{"compound": "amorphous In₂O₃", "system": "In atom (bonded to 6 O at 2.06 to 2.32 Å), quenched, defect-free, sample ID 3", "method": "r2SCAN with semicore states", "remark": "such values missed their lab check, which had only other elements; a learned potential made the glass", "¹¹⁵In quadrupolar coupling constant C_Q [MHz]": -285}
{"compound": "F on O's site in amorphous In-Ga-Zn oxide (In:Ga:Zn = 4:1:1)", "system": "at an O site originally bonded to Ga at 1.98 Å, In at 2.11 Å, In at 2.23 Å, In at 2.43 Å", "method": "HSE06", "remark": "a learned potential made the glass; not checked against measurements; one site in one model; includes a lasting rearrangement of the glass", "trap depth E_c − E_t (+1/-1) [eV]": -0.89}
{"compound": "gaseous Hf(tBu)(OMe)3", "system": "name: (tert-butyl)trimethoxohafnium", "method": "ωB97M-V//ωB97X-D3(BJ)", "remark": "not checked against measurements", "ionisation energy (vertical) [eV]": 7.83, "adiabatic ionisation energy [eV]": 7.00}
{"compound": "AB-type Ir-on-Ir(111) thermal ALD (A = Ir(acac)3, B = H₂O)", "system": "doses: 10 Pa for 2 s then 100 Pa for 10 s, with 5 s purges, acac: acetylacetonate", "method": "a mean-field microkinetic model on optB88-vdW//rev-vdW-DF2 (worse than guessing on published processes)", "remark": "this model missed its lab check; the model has no sink for the precursor's carbon, so any that stays limits growth; no sign that the precursor is stable", "atomic layer deposition window, upper temperature (scanned 50–400 °C) [°C]": 400}
{"compound": "wurtzite AlN alloyed with In at 33.3% of the cation sites", "system": "(0001)-oriented film at 0% biaxial strain, single Al₃₂In₁₆N₄₈ special quasirandom structure", "method": "r2SCAN+rVV10", "volume per cation [Å3]": 23.78, "c/a ratio": 1.612, "u_avg (wurtzite internal parameter)": 0.3797, "half the trace of the in-plane stress tensor (tensile positive) [GPa]": 0.0}
{"compound": "SiGe (F-43m) with Ga replacing 1.56% of the Ge atoms (3.7×10²⁰ cm⁻³)", "system": "ordered alloy, periodically repeated neutral dopants, lattice constants fixed at the undoped r2SCAN values, no SOC", "method": "LAK on r2SCAN geometries", "remark": "not checked against measurements", "valence band maximum minus Fermi energy for the pristine crystal with an equal number of holes in the rigid-band picture [eV]": 0.187, "N(E_F) of the undoped host with rigid bands at the same hole concentration [per eV per cm³]": 3.1e+21}
{"compound": "Al", "space_group": "Fm3̄m", "system": "Pt solute–vacancy exchange jump into a neighboring Al site, migration path of 2.83 Å, initial-to-final site vector (0, 0.5, 0.5) in crystal coordinates", "method": "PBEsol + a wind-force scattering model", "remark": "the same calculation in r2SCAN missed its lab check", "wind effective charge–resistivity product K for current along the hop direction (negative if the atom is pushed with the electrons) [uOhm cm]": -386}
{"compound": "the gas-phase dissociative ionization e⁻ + CHFBrI → CHBrI⁺ + F + 2 e⁻", "method": "B2GP-PLYP-D3(BJ)//ωB97X-D3(BJ)", "remark": "this method's mean absolute error is over its lab check's limit", "thermochemical reaction threshold ΔE(0 K) [eV]": 12.27}
{"compound": "wz-ZnO", "system": "biaxially strained (-1%) (0001) film, monodomain state", "method": "r2SCAN+rVV10", "remark": "not checked against measurements; may be wrong, to judge by measurements", "d33,f along the film normal [pm/V]": 4.93}
{"compound": "amorphous ternary oxide containing indium and zinc in a mole ratio of 1 to 3", "system": "Zn atom (bonded to 4 O; 3.85 Å from the defect) at an O vacancy holding two H (charge 0; as two H on metals; the missing O was bonded to 1 In and 3 Zn; nearest metals Zn at 1.9 Å, Zn at 2.1 Å, Zn at 2.2 Å, In at 2.3 Å and Zn at 3.0 Å)", "method": "r2SCAN", "remark": "such values missed their lab check; a learned potential made the glass", "C_Q (e²qQ/h) of ⁶⁷Zn [MHz]": 24.9, "quadrupole asymmetry parameter η": 0.49}
{"compound": "wurtzite AlN", "space_group": "P63mc", "system": "Si on Al's site, charge +1", "method": "PBEsol", "Si self-force constant along the softest principal axis [eV/Å²]": 28.8, "Si self-force constant in the principal direction of intermediate stiffness [eV/Å²]": 30.6, "on-site IFC of Si (stiffest axis) [eV/Å²]": 30.6}
{"compound": "wurtzite GaN alloyed with Sb at 8.33% of the cation sites", "system": "fully relaxed, single Ga₄₄Sb₄N₄₈ SQS", "method": "r2SCAN", "remark": "not checked against measurements", "static dielectric constant perpendicular to c at fixed strain": 12.30, "clamped static relative permittivity along the c axis": 13.61}
{"compound": "asymmetric 38.8° grain boundary (-8 -11 10)/(16 -5 -2) (Σ95) in fcc Rh", "method": "RPBE", "remark": "not checked against measurements; a lower structure may exist", "grain-boundary energy γ_GB [J/m²]": 1.48}
{"compound": "clean Pt(111) surface", "system": "one impact of a neutral 14.3 eV Xe atom, projectile launched 45° from the normal, aimed to miss one top-layer platinum atom by 1.53 Å and another by 1.54 Å, 0 K substrate, depths taken from the highest host atom, negative above it", "method": "r2SCAN molecular dynamics", "remark": "one trajectory, not a mean", "instantaneous slab kinetic energy (t = 1.3 fs) [eV]": 0.00, "instantaneous slab kinetic energy (t = 16.5 fs) [eV]": 0.00, "instantaneous slab kinetic energy (t = 30.6 fs) [eV]": 0.00, "instantaneous slab kinetic energy (t = 44.8 fs) [eV]": 0.00, "instantaneous slab kinetic energy (t = 59 fs) [eV]": 0.01, "instantaneous slab kinetic energy (t = 73.6 fs) [eV]": 0.07}
{"compound": "clean Cu(111) surface", "system": "reaction Ru(tmm)(CO)3 → Ru(tmm)(CO)2* + CO* (Ru(tmm)(CO)3 = tricarbonyl(trimethylenemethane)ruthenium) at a full inhibitor layer of benzenethiol (bound by PhSH → C6H5S* + ½ H2; 5.4 per nm²), 1.48 nm² periodic slab, gas held at 10 Pa", "method": "transition-state theory on rev-vdW-DF2//r2SCAN+rVV10", "remark": "not checked against measurements; a surface atom is drawn up, over an unknown barrier; from a constrained structure, not a true saddle; with estimated vibrations", "Arrhenius activation energy of the surface reaction starting from the adsorbed state at 250 °C [eV]": 2.84, "log10 of the first-order rate constant for reaction of the adsorbed species, in s⁻¹, at 250 °C": -14.3, "decadic logarithm of the reaction probability per incident molecule at 250 °C": -29.4}
{"compound": "TiO₂:Sc (rutile, 2 Sc_Ti + 1 V_O in 8 f.u.)", "system": "lowest arrangement found, (110) film clamped to the lattice of RuO2, space group Imm2, the ideal rutile cell's axes a ≤ b", "method": "PBEsol on r2SCAN+rVV10 geometries", "remark": "this method missed its lab check; for one orientation of the dopants", "optical relative permittivity parallel to a": 5.66, "ε^∞_bb": 5.66, "optical dielectric constant along the c axis": 6.27}
{"compound": "β-Si₃N₄", "space_group": "P6₃/m", "system": "Taᵢ, charge +2, spin 3/2, about S6 symmetry, nucleus: Si with 4 N at 1.72 to 1.74 Å, 4.55 Å from the atom with the most spin, mean of 6 alike", "method": "r2SCAN on HSE06 geometries", "remark": "the isotropic part lacks core polarization", "²⁹Si Fermi contact term [MHz]": -0.43, "axial component b of the ²⁹Si hyperfine tensor (A∥ = a + 2b) [MHz]": 0.13}
{"compound": "gaseous HfF4(PMe3)⁺", "system": "doublet, cation of: tetrafluoro(trimethylphosphine)hafnium", "method": "ωB97X-D3(BJ)", "ZPVE [eV]": 3.314}
{"compound": "a-La₂Si₂O₇", "system": "reaction Si-O + H2O → Si-OH + H-O of one molecule with one Si-O bond, for cleavage of an individual 1.61 Å Si–O bond chosen for a low-lying transition state, target Si bearing 4 O, departing O shared by 1 Si and 2 La at 115° and 144° to that bond", "method": "rev-vdW-DF2 on r2SCAN+rVV10 geometries", "remark": "the same calculation in r2SCAN+rVV10 missed its lab check on reaction energies; a learned potential made the glass; other bonds change too; the search is unsure in glasses with a metal; the attacked bond doesn't fully break", "E(product) − E(empty glass) − E(free molecule) [eV]": -0.02}
{"compound": "monoclinic ZrO₂", "space_group": "P2₁/c", "system": "Hᵢ, M_tot = 1 μ_B at q = 0, M_tot = 0 μ_B at q = -1, metastable state at q = 0", "method": "HISS", "remark": "one charge is never the lowest (negative U); this method missed its lab check", "trap level E_t − E_v (0/-1) [eV]": 3.18, "trap depth E_c − E_t (0/-1) [eV]": 2.96}
{"compound": "the gas-phase dissociative ionization e⁻ + RuMeF2 → RuF2 + CH3⁺ + 2 e⁻", "method": "r2SCAN-D4//ωB97X-D3(BJ)", "remark": "not checked against measurements", "thermochemical reaction threshold ΔE(0 K) [eV]": 12.21}
{"compound": "clean W(110) surface", "system": "HfI4 adsorbed on a full inhibitor layer of pyridine (bound by pyridine → C5H4N* + ½ H2; 4.7 per nm²), less one molecule per cell,, 1.48 nm² periodic slab model", "method": "transition-state theory on rev-vdW-DF2//r2SCAN+rVV10", "remark": "not checked against measurements; it binds more strongly between the inhibitors; with estimated vibrations", "molecular desorption activation energy from the local Arrhenius slope at 250 °C [eV]": 0.81, "common logarithm of k_des in s⁻¹ for the molecularly adsorbed species leaving intact at 150 °C": 8.2, "common logarithm of k_des in s⁻¹ for the molecularly adsorbed species leaving intact at 250 °C": 10.1, "common logarithm of k_des in s⁻¹ for the molecularly adsorbed species leaving intact at 350 °C": 11.4}
{"compound": "Al₀.₇₅Sc₀.₂₅N:Gd (16.7 cat%), layered hexagonal structure with the layers fixed flat", "system": "fully relaxed, single Al₂₈Sc₁₂Gd₈N₄₈ SQS", "method": "r2SCAN+rVV10", "remark": "not checked against measurements", "total energy relative to the wurtzite structure [meV per formula unit]": 141.9}
{"compound": "bare TiN(100) versus amorphous SiO2 with 4.1 OH per nm²", "system": "initial uptake of Hf(NO3)4 with no inhibitor, precursor at 10 Pa", "method": "transition-state theory on r2SCAN+rVV10 (no better than guessing on published processes)", "remark": "this method missed its lab check on sticking probabilities; first steps on ideal surfaces, not a film's selectivity; one patch of a glass that a learned potential made; the limits are for a further step that takes 1 s or no time; the slab has a lower form; this approach missed its lab check on selectivity; uptake on TiN(100) may be too high", "lower-bound log₁₀ uptake-rate ratio, TiN(100)/SiO₂, at 150 °C": 0.0, "upper-bound log10 uptake-rate ratio TiN(100)/SiO₂ at 150 °C": 1.8}